When rhombohedral Co₆VO₈ (space group No. 166) is calculated with PBE+U, the unit cell dimension a is 6.055 Å and the unit-cell edge length c is 14.74 Å. We ran DFT-PBEsol on Sr2TiNbO6 (space group P4/mmm) (+2.4% uniaxial strain along [110], other dimensions held) and found that its N(E) within ~0.2 eV of EF is 0.198 states/eV per atom, its strain energy is 6.418 meV/atom and its σ (uniaxial, tension positive) is 7.144 GPa. We ran DFT-PBEsol on orthorhombic Fe₂IrCo (space group No. 65) and found that its crystallographic density Dx is 12.58 g/cm^3, its ⟨dNN⟩ is 2.429 Å, its unit cell dimension a is 5.745 Å, its unit-cell edge length c is 2.786 Å and its mean Ir-site bond distance (CN = 14) is 2.692 Å. We ran DFT-PBEsol on monoclinic Al₄PAs₂Sb (space group No. 6) (-1.5% biaxial strain in the (010) plane) and found that its calculated lowest direct bandgap is 0.796 eV. We ran GW (G₀W₀@PBE) on Mg3ZnO4 (space group Pmmm) and found that its calculated band-gap energy is 4.97 eV. We ran DFT-PBEsol on orthorhombic Sb₂WO₆ (space group No. 41) and found that its direction-averaged hole mass mh (harmonic mean) is 1.883 mₑ. When CuPt-ordered Ga2PAs (space group R3m) is calculated with DFT-PBE (remark: doubtful: it includes the strain energy of another functional's geometry), the ΔEf is -0.37 eV atom⁻¹. When WMoSe4 (space group Pmmn) is calculated with DFT-PBE (remark: doubtful: the k-points may have missed a band edge, or a crossing of bands), the CBM effective mass is 0.73 mₑ.